According to r²SCAN+rVV10, the reaction Ru(tmm)(CO)3 → Ru(tmm)(CO)2* + CO (Ru(tmm)(CO)3 = tricarbonyl(trimethylenemethane)ruthenium) at a full inhibitor layer of methanesulfonic acid (bound by MeSO3H + OH* → CH3SO3* + H2O; 0.7 per nm²) on SiOCH, modeled as methylated amorphous SiO2 with 2.8 Si-CH3 and 1.4 OH per nm² (supercell area of 1.45 nm²) (remark: one patch of a glass that a learned potential made; the slab may have a lower form) has a Bader charge of the reacting O atom at the transition state of -1.67 e, a Bader charge of the reacting Ru atom at the transition state of 0.86 e and a Bader charge of the reacting C atom at the transition state of 1.15 e.